Q: What does r2SCAN-D4//ωB97X-D3(BJ) give for the gas-phase dissociative ionization e⁻ + PtCl4 → PtCl3⁺ + Cl + 2 e⁻ (remark: not checked against measurements)?
A: The thermodynamic threshold (T = 0 K) is 11.90 eV.

Task: estimate the B2GP-PLYP-D3(BJ)//ωB97X-D3(BJ) result for the gas-phase ion-pair formation e⁻ + CoH(CO)3 → CoH(CO)2⁻ + CO⁺ + e⁻ (remark: not checked against measurements; the double hybrid and the other functionals disagree; spin-contaminated).
Answer: thermodynamic threshold (T = 0 K) 16.11 eV

Q: What does r2SCAN-D4//ωB97X-D3(BJ) give for the gas-phase electron–CHFBr2 collision process yielding the CHFBr⁺ fragment ion, a neutral Br atom and 2 free electrons?
A: The thermodynamic threshold (T = 0 K) is 11.06 eV.

Q: What does CCSD(T)//ωB97X-D3(BJ) give for the gas-phase dissociative ionization e⁻ + Ge(OH)(OiPr) → Ge(OiPr) + OH⁺ + 2 e⁻ (remark: not checked against measurements)?
A: The thermodynamic threshold (T = 0 K) is 17.48 eV.

Task: estimate the CCSD(T)//ωB97X-D3(BJ) result for the gas-phase dissociative ionization e⁻ + Ta(O)Me2 → Ta(O)Me + CH3⁺ + 2 e⁻ (remark: not checked against measurements).
Answer: thermodynamic threshold (T = 0 K) 13.09 eV

Q: What does B2GP-PLYP-D3(BJ)//ωB97X-D3(BJ) give for the gas-phase dissociative ionization e⁻ + GeCl3(OPh) → GeCl3 + OPh⁺ + 2 e⁻ (remark: not checked against measurements)?
A: The thermodynamic threshold (T = 0 K) is 11.50 eV.

Q: What does r2SCAN-D4//ωB97X-D3(BJ) give for the loss of Cl⁻ from PbCl3 on gas-phase electron attachment to leave neutral PbCl2 (remark: not checked against measurements)?
A: The thermodynamic threshold (T = 0 K) is -2.29 eV.

Q: What does PBE0-D3(BJ)//ωB97X-D3(BJ) give for the gas-phase ion-pair formation e⁻ + Hf(NH2)(NMe2)2 → Hf(NMe2)2⁺ + NH2⁻ + e⁻ (remark: not checked against measurements)?
A: The thermodynamic threshold (T = 0 K) is 9.40 eV.

Task: estimate the B2GP-PLYP-D3(BJ)//ωB97X-D3(BJ) result for the gas-phase dissociative ionization e⁻ + SnMeCl3 → SnCl3⁺ + CH3 + 2 e⁻ (remark: not checked against measurements).
Answer: thermodynamic threshold (T = 0 K) 11.53 eV

Task: estimate the B2GP-PLYP-D3(BJ)//ωB97X-D3(BJ) result for the gas-phase ion-pair formation e⁻ + FeOF2 → FeF2⁺ + O⁻ + e⁻ (remark: not checked against measurements; the double hybrid and the other functionals disagree; spin-contaminated; an electronic state is unsure).
Answer: thermodynamic threshold (T = 0 K) 10.47 eV

Q: What does PBE0-D3(BJ)//ωB97X-D3(BJ) give for the gas-phase ion-pair formation e⁻ + FeCpH(CO)2 → FeH(CO)2⁺ + Cp⁻ + e⁻ (remark: not checked against measurements; a ground state's spin is unsure; a structure keeps a stray imaginary mode)?
A: The thermodynamic threshold (T = 0 K) is 9.64 eV.

Q: What does r2SCAN-D4//ωB97X-D3(BJ) give for the gas-phase dissociative electron attachment e⁻ + TiF4(PMe3) → TiF3(PMe3)⁻ + F (remark: not checked against measurements)?
A: The thermodynamic threshold (T = 0 K) is 5.32 eV.

Task: estimate the CCSD(T)//ωB97X-D3(BJ) result for dissociative ionization of gaseous InClBr into InCl + Br⁺ + 2 e⁻ by electron impact (remark: not checked against measurements).
Answer: thermodynamic threshold (T = 0 K) 12.96 eV

Q: What does B2GP-PLYP-D3(BJ)//ωB97X-D3(BJ) give for dissociative ionization of gaseous NbOBr2 into NbBr2 + O⁺ + 2 e⁻ by electron impact (remark: not checked against measurements)?
A: The thermodynamic threshold (T = 0 K) is 21.19 eV.

Task: estimate the r2SCAN-D4//ωB97X-D3(BJ) result for the gas-phase ion-pair formation e⁻ + SOBr → SBr⁺ + O⁻ + e⁻ (remark: not checked against measurements).
Answer: thermodynamic threshold (T = 0 K) 12.66 eV

Task: estimate the ωB97M-V//ωB97X-D3(BJ) result for the gas-phase dissociative electron attachment e⁻ + Ga(vinyl) → Ga + C2H3⁻ (remark: not checked against measurements).
Answer: thermodynamic threshold (T = 0 K) 2.33 eV